Relaxed structures from a DFT study of the gas-phase reaction Ru(C2H5)Cp(CO)2 + Si(OH)(OSiH3)3 → Ru(C2H5)(OH)(CO)2 + Si(OSiH3)3(cyclo[CHCHCHCHCH]); second reactant: a molecular model of a lone silanol, surface modeled: silica

They can include metastable forms and fragments. Learned potentials proposed many of the starting structures.

A free molecule (4 C, 6 H, 3 O and 1 Ru atoms, singlet), relaxed in ωB97X-D3(BJ):
14
pbc="F F F"
Ru 0.542 -0.571 -0.44
C -0.719 0.483 0.732
H -0.431 0.725 1.762
H -1.723 0.038 0.704
C -0.514 1.601 -0.269
H -0.097 2.521 0.166
H -1.404 1.815 -0.877
H 0.258 1.331 -1.071
C 1.991 -0.083 0.659
O 2.884 0.212 1.316
C 0.502 -2.211 0.379
O 0.428 -3.208 0.941
O -0.664 -0.892 -1.934
H -1.053 -1.761 -2.068

The reactants' complex (9 C, 20 H, 6 O, 1 Ru and 4 Si atoms, singlet), relaxed in ωB97X-D3(BJ):
40
pbc="F F F"
Ru 1.613 0.102 1.08
C 3.734 0.369 1.141
H 4.021 1.369 0.778
H 4.02 0.339 2.205
C 4.512 -0.686 0.357
H 4.311 -1.707 0.716
H 4.262 -0.666 -0.717
H 5.602 -0.521 0.441
C 1.924 -1.753 2.325
H 2.901 -2.008 2.733
C 0.948 -0.941 2.961
H 1.028 -0.506 3.957
C -0.186 -0.836 2.078
H -1.117 -0.307 2.28
C 0.115 -1.566 0.9
H -0.531 -1.68 0.031
C 1.432 -2.126 1.04
H 1.939 -2.762 0.315
C 1.735 0.575 -0.72
O 1.808 0.833 -1.834
C 1.553 1.883 1.653
O 1.542 2.962 2.035
O -1.328 1.736 -0.114
H -0.528 1.386 0.311
Si -2.306 0.662 -0.839
O -1.506 -0.306 -1.877
Si -1.099 -0.173 -3.469
H -0.778 1.237 -3.802
H -2.233 -0.632 -4.309
H 0.078 -1.04 -3.71
O -3.422 1.513 -1.647
Si -3.727 3.116 -1.877
H -2.57 3.767 -2.54
H -4.001 3.781 -0.579
H -4.921 3.215 -2.751
O -3.002 -0.309 0.262
Si -3.782 -1.753 0.282
H -2.906 -2.815 -0.277
H -4.102 -2.073 1.694
H -5.031 -1.68 -0.516

An intermediate (9 C, 20 H, 6 O, 1 Ru and 4 Si atoms, singlet), relaxed in ωB97X-D3(BJ):
40
pbc="F F F"
Ru 0.384 1.623 0.379
C 2.242 2.035 1.296
H 2.56 3.07 1.085
H 2.16 1.975 2.392
C 3.33 1.08 0.807
H 3.13 0.036 1.099
H 3.436 1.099 -0.29
H 4.312 1.344 1.237
C 0.95 -0.8 2.6
H 1.905 -0.875 3.124
C 0.094 0.392 2.6
H 0.239 1.262 3.239
C -1.028 0.119 1.85
H -1.934 0.724 1.796
C -0.909 -1.249 1.264
H -1.797 -1.876 1.417
C 0.352 -1.767 1.858
H 0.743 -2.771 1.675
C 1.049 2.607 -1.047
O 1.478 3.21 -1.915
C -0.259 3.162 1.18
O -0.642 4.105 1.708
O 0.877 -0.225 -0.482
H 1.482 -0.764 0.038
Si -0.842 -0.926 -0.639
O -2.48 -1.327 -0.919
Si -3.131 -2.434 -1.933
H -2.757 -3.821 -1.546
H -2.734 -2.203 -3.347
H -4.61 -2.302 -1.836
O -0.268 -2.076 -1.684
Si 1.157 -2.248 -2.484
H 1.027 -3.446 -3.35
H 2.279 -2.479 -1.532
H 1.463 -1.065 -3.326
O -1.193 0.721 -0.948
Si -2.701 1.339 -1.271
H -3.282 0.789 -2.515
H -3.618 1.166 -0.119
H -2.463 2.795 -1.459

The reactants' complex (9 C, 20 H, 6 O, 1 Ru and 4 Si atoms, singlet), relaxed in ωB97X-D3(BJ):
40
pbc="F F F"
Ru 0.249 -0.941 -1.469
C 1.328 -0.611 -3.285
H 1.038 -1.429 -3.965
H 1.007 0.32 -3.778
C 2.845 -0.583 -3.108
H 3.168 0.251 -2.463
H 3.231 -1.509 -2.653
H 3.358 -0.46 -4.079
C 0.386 -2.058 0.481
H 0.382 -1.552 1.446
C -0.757 -2.525 -0.216
H -1.788 -2.457 0.13
C -0.312 -3.119 -1.452
H -0.944 -3.59 -2.203
C 1.106 -3.03 -1.488
H 1.742 -3.378 -2.301
C 1.549 -2.355 -0.314
H 2.582 -2.143 -0.044
C -1.209 -0.203 -2.379
O -2.101 0.224 -2.957
C 0.888 0.73 -0.961
O 1.305 1.752 -0.645
O -1.974 0.341 1.036
H -1.467 0.022 0.272
Si -1.207 1.344 2.068
O -2.132 1.441 3.39
Si -3.297 0.498 4.066
H -2.868 -0.925 4.076
H -4.567 0.622 3.309
H -3.501 0.963 5.46
O -0.995 2.824 1.448
Si -1.402 3.696 0.119
H -0.316 4.666 -0.154
H -2.671 4.425 0.367
H -1.579 2.798 -1.05
O 0.255 0.742 2.446
Si 1.812 1.212 2.662
H 2.176 1.034 4.09
H 2.675 0.332 1.832
H 2.005 2.627 2.266

An intermediate (9 C, 20 H, 6 O, 1 Ru and 4 Si atoms, singlet), relaxed in ωB97X-D3(BJ):
40
pbc="F F F"
Ru 0.051 0.749 1.588
C -1.238 -0.445 2.713
H -0.864 -0.608 3.737
H -1.198 -1.42 2.2
C -2.683 0.042 2.772
H -2.786 0.965 3.365
H -3.09 0.238 1.768
H -3.335 -0.717 3.241
C 3.114 0.879 0.064
H 4.031 0.65 0.61
C 2.659 0.254 -1.05
H 3.145 -0.578 -1.564
C 1.334 0.805 -1.445
H 1.269 1.126 -2.495
C 1.118 1.913 -0.459
H 0.344 2.678 -0.554
C 2.157 1.922 0.442
H 2.321 2.674 1.216
C -0.648 2.295 2.327
O -1.083 3.26 2.767
C 1.279 0.684 2.968
O 2.021 0.617 3.836
O -1.268 0.328 -0.063
H -1.889 0.932 -0.483
Si -0.115 -0.423 -1.133
O -1.06 -0.007 -2.508
Si -1.727 1.299 -3.193
H -2.698 0.9 -4.239
H -2.454 2.094 -2.147
H -0.7 2.2 -3.787
O 0.023 -2.004 -1.609
Si -0.475 -2.72 -3.009
H 0.142 -2.078 -4.198
H -0.008 -4.129 -2.936
H -1.952 -2.712 -3.141
O 0.602 -0.91 0.456
Si 1.255 -2.37 0.863
H 1.85 -2.179 2.213
H 2.328 -2.77 -0.076
H 0.227 -3.434 0.943
